First-principles data

| Crystal | Space group | Functional | Remark | Result |
|---|---|---|---|---|
| SrMgB₈ | Pmn2₁ | MACE-MPA-0 (machine-learned potential) | without LO-TO splitting | top zone-centre optical mode 933 cm^-1 |
| simple cubic Sb | - | PBE+D3(BJ) | - | average Fermi velocity 15.77 10⁵ m/s |